Simulation summary

Compound & Symmetry & Case & Method & Ionization energy [eV] \\
\hline
ScInSe2 & R-3m & (0001) surface & r2SCAN+rVV10 & 4.32 \\
β-UO$_{2}$(OH)$_{2}$(001) slab & - & - & r2SCAN+rVV10 & 7.55 \\
monoclinic HfVO$_{4}$(010) slab & P2/c, No. 13 & - & r2SCAN meta-GGA & 5.76 \\
monoclinic Y$_{2}$O$_{3}$(20$\bar{1}$) slab & - & - & r2SCAN meta-GGA & 6.43 \\